## the reaction HCOOH* → HCOO* + H* on Ir(111) precovered with 2.5 Me-amd per nm², 1.61 nm² cell, Me-amd: N,N'-dimethylacetamidinate
rev-vdW-DF2 results
remark: this method missed its lab check on clean surfaces' barriers; the barrier may be too high, as the path starts above the reactants' lowest state; it binds differently on the clean surface; the clean surface's cell may differ in width
energy of the transition state less that on the clean surface, both relative to the gas: -0.12 eV

## MgO, nitrogen-nitrogen pair (N(O)–N(O)), charge +1, spin 1/2, about D2h symmetry, nucleus: N with 1 N at 1.47 Å and 4 Mg at 1.97 to 2.25 Å, part of the defect and with the most spin, mean of 2 alike
PBEsol on HSE06 geometries results
remark: this charge is never the stable one
isotropic ¹⁴N hyperfine coupling a: 7.65 MHz
axial ¹⁴N hyperfine coupling b (A∥ = a + 2b): 20.6 MHz
quadrupole coupling eQVzz/h of ¹⁴N: -5.33 MHz
net spin on the atom (in its Voronoi cell): 0.407 electrons

## cubic Ag (space group Fm-3m), silver vacancy diffusion, diffusion of a constituent element
r2SCAN results
remark: not checked against measurements
migration barrier (in all three dimensions): 0.61 eV

## an N vacancy near the interface of Si3N4 on the polar faces of Al0.25Ga0.75N, 3.9 Å into the Al0.25Ga0.75N from interface 1, the metal face, (0001), of Al0.25Ga0.75N against Si3N4, total charge +1, reaction: the N vacancy + H2 → 2 H on its cations
r2SCAN + harmonic transition-state theory results
remark: one path at one site in one model; only H's modes are counted; no tunnelling; not checked against measurements
kinetic isotope effect on the reverse rate, hydrogen over deuterium (at 125 °C): 1.1
kinetic isotope effect on the reverse rate, hydrogen over deuterium (at 400 °C): 1.2